First-principles data

Bi2Se2S (R-3m) by GW (G₀W₀@r2SCAN) → computed minimum direct band gap 0.86 eV, renormalisation factor Z at the valence-band maximum 0.76, Z(CBM) 0.79
corundum-type Ta2Mg4O9 (P-3c1) by DFT-r2SCAN → mean Mg Bader volume 4.7 Å3, mean Ta Bader volume 9.2 Å3, mean O Bader volume 13.8 Å3
C19H14FeNO3Re (P-1) by r2SCAN+rVV10 → mean N Bader volume 15.8 Å3, mean H Bader volume 6.5 Å3, mean Re Bader volume 16.4 Å3, mean Fe Bader volume 10.2 Å3, mean C Bader volume 10.5 Å3, mean O Bader volume 19.2 Å3
Ac2YHoO6 (P2_1/c) by r2SCAN shifted to the HSE06 gap (remark: 4f levels left out) → direct optical absorption onset E_onset at 1 μm⁻¹ 6.02 eV, computed excess of the optical onset over the energy gap 0.19 eV, direct optical absorption onset E_onset at 10 μm⁻¹ 6.58 eV, absorption coefficient at 589 nm from direct transitions 0.00 per μm, limiting efficiency of a 0.5-micrometre-thick solar cell based on the direct absorption spectrum 0.0 %
MgSc5S6 (C2/m) by DFT-r2SCAN → real part of the relative permittivity at 633 nm -4.9, ε2 at 633 nm 2.3
MgPd6In (I4mm) by DFT-r2SCAN → volume 15.6 Å3/atom
ZnKSeF (P6_3mc) by DFT-r2SCAN → number of 2p electrons per fluorine atom in filled states 5.8, F 2p-band center vs. VBM (occupied states) -3.89 eV
La3NiPd (P21/m) by DFT-r2SCAN → real part of the relative permittivity at 633 nm -8.2, ε2 at 633 nm 19